{"formula": "4H-silicon carbide", "case": "Be_Si–Ti_Si center, 4H polytype, charge -1, spin 1/2, on the hexagonal site of Si and the quasi-cubic site of Si, about C1 symmetry, nucleus: Be with 3 C at 1.82 to 1.84 Å, part of the defect, 2.25 Å from the atom with the most spin", "xc": "HSE", "smallest-magnitude principal ⁹Be hyperfine value [MHz]": 0.47, "middle in absolute value of the three ⁹Be principal hyperfine couplings [MHz]": 4.96, "principal ⁹Be hyperfine coupling largest in magnitude [MHz]": 5.09}
{"formula": "zinc-blende gallium arsenide", "sg": "F-43m", "case": "Be_Ga–O_As center, charge -1, spin 1/2, about Cs symmetry, nucleus: Be with 1 O at 1.62 Å and 3 As at 2.32 to 2.47 Å, part of the defect, 3.75 Å from the atom with the most spin", "xc": "HSE", "remark": "this charge is never the stable one", "smallest-magnitude principal ⁹Be hyperfine value [MHz]": 0.23, "middle in absolute value of the three ⁹Be principal hyperfine couplings [MHz]": -0.38, "principal ⁹Be hyperfine coupling largest in magnitude [MHz]": 0.44}